Simulation summary

- Janus SnSSe (P3m1), sheet, 2 layers: PBE+D3(BJ) (remark: doubtful) ionization energy 5.87 eV
- zinc-blende CdS (F-43m), (110) surface, 18.5 Å film: DFT (LDA) ionization energy 6.05 eV; vs measured: CdS (phase not stated): ionisation energy = 6.7 eV (single crystal, (110) face, 1x1 surface)
- monoclinic Ga3SeS2 (No. 12), free-standing 2D crystal, 1 ML: vdW-DF-cx ionization energy 6.01 eV
- zinc-blende InSb (F-43m), (110) surface, 9.1 Å film: RPBE ionization energy 4.31 eV; vs measured: ionisation energy = 4.77 eV (single crystal, (110) face, 300 K, p-type, 5e14 cm-3, photoelectric emission)
- In2PAs (R3m), (11-20) surface, 6.4 Å film: DFT (PBE) ionization energy 5.06 eV
- tetragonal germanium(IV) oxide(001) slab, 7.2 Å thick layer: revTPSS ionization energy 7.05 eV
- gallium monophosphide, (11-20)-cut slab, with a thickness of about 8 Å: r²SCAN+rVV10 ionization energy 5.81 eV
- Y2O3 (Pbcn), (010) surface, 8.7 Å film: DFT (LDA) ionization energy 5.45 eV
- rhombohedral SnBiSbTe4 (No. 166), free-standing 2D crystal, thickness of 2 layers: hybrid DFT (HSE06) ionization energy 5.05 eV
- 3R-MoSSe (No. 160), free-standing 2D crystal, 1 ML: PW91 (remark: doubtful) ionization energy 6.04 eV
- orthorhombic zirconium(IV) oxide(100) slab (No. 29), 10.5 Å thick layer: HSE06@PBE ionization energy 8.50 eV
- monoclinic In4Te2SeS (No. 6), free-standing 2D crystal, 1 ML: HSE06@PBE ionization energy 6.10 eV
- wurtzite BP (P63mc), (10-10) surface, 8.3 Å film: AM05 ionization energy 4.94 eV
- chalcopyrite cadmium tin diarsenide(110) slab, 6.5 Å thick layer: HSE06+D3(BJ) ionization energy 5.37 eV
- rhombohedral ordered AlP0.5As0.5(11-20) slab (No. 160), 9.9 Å thick layer: DFT (LDA) ionization energy 5.54 eV
- hexagonal barium monosulfide(11-20) slab (No. 194), 6.6 Å thick layer: WC ionization energy 3.40 eV; vs measured: BaS (cubic, Fm-3m): ionisation energy = 4.9 eV (298 K, photoelectric threshold)
- monoclinic HfSn3S4Se4 (No. 6), free-standing 2D crystal, thickness of 2 layers: PBE+D3(BJ) (remark: doubtful) ionization energy 5.92 eV
- rhombohedral ordered Cd0.5Zn0.5Se(11-20) slab (No. 160), 6.2 Å thick layer: WC ionization energy 5.69 eV
- trigonal ordered In0.5Ga0.5Sb(11-20) slab (No. 156), 9.1 Å thick layer: PBEsol+D3 ionization energy 4.82 eV
- tetragonal γ-lithium aluminium oxide(001) slab, 7.8 Å thick layer: hybrid DFT (HSE06) ionization energy 7.49 eV
- monoclinic MgCd2ZnS4 (magnesium cadmium zinc sulfide) (No. 8), (010) surface, 8.0 Å thick layer: DFT (PBEsol) ionization energy 6.28 eV
- trigonal ordered Sn0.25Ge0.75(11-20) slab (No. 156), H-terminated 6.2 Å slab: DFT (LDA) ionization energy 4.96 eV
- trigonal MgCd2Zn3O6 (magnesium cadmium zinc oxide) (No. 157), (10-10) surface, 10.2 Å thick layer: DFT (r2SCAN) ionization energy 5.86 eV
- rhombohedral InGaSeTe (No. 160), free-standing 2D crystal, thickness of 3 layers: PBE+D3(BJ) (remark: doubtful) ionization energy 4.73 eV
- rhombohedral chromic bromide, free-standing 2D crystal, 1 ML: hybrid DFT (HSE06) ionization energy 7.46 eV
- orthorhombic ordered In0.5Al0.5N(100) slab (No. 33), 14.4 Å thick layer: PBE+D3(BJ) ionization energy 5.23 eV
- orthorhombic GeSc2Se2Te2(100) slab (No. 44), 8.6 Å thick layer: DFT (PBE) ionization energy 4.63 eV
- cubic TiCoBi intermetallic (No. 216), (110) surface, 6.3 Å thick layer: DFT (r2SCAN) ionization energy 4.22 eV
- monoclinic CaCdF4 (calcium cadmium fluoride) (No. 12), (100) surface, 6.2 Å thick layer: PBEsol+D3 ionization energy 7.82 eV
- orthorhombic ordered Zr0.5Ti0.5O2(100) slab (No. 51), 7.8 Å thick layer: DFT (PBEsol) ionization energy 6.71 eV
- wurtzite aluminium nitride(11-20) slab, 4.7 Å thick layer: DFT (PBE) ionization energy 5.36 eV; vs measured: AlN (P63mc): ionisation energy = 9.5 eV (air-exposed epitaxial film, unchanged after sputter and anneal, synchrotron ARUPS)
- AlNO4 (I-4), (100) surface, 4.6 Å film: r²SCAN+rVV10 ionization energy 8.00 eV